Simulation summary

At the LAK on r²SCAN geometries level, an O atom (bonded to 1 In and 3 Zn; 3.93 Å from the defect) at an O vacancy holding two H (charge 0; as two H on metals; the missing O was bonded to 3 In and 1 Zn; nearest metals Zn at 1.9 Å, In at 2.1 Å, In at 2.2 Å, In at 2.7 Å and Zn at 3.2 Å) in amorphous In-Zn oxide (In:Zn = 1:1) (remark: such values missed their lab check; a learned potential made the glass; the sign means little, as η is near 1) shows a ¹⁷O C_Q of 2.48 MHz. At the HSE06 on r²SCAN geometries level, an O atom (bonded to 1 In and 2 Zn at 1.89 to 2.07 Å) in non-crystalline In–Ga–Zn oxide with [In]:[Ga]:[Zn] = 2:1:1 (non-defective cell, melt-quench realization 7) (remark: such values missed their lab check; a learned potential made the glass) shows a ¹⁷O C_Q of 2.88 MHz.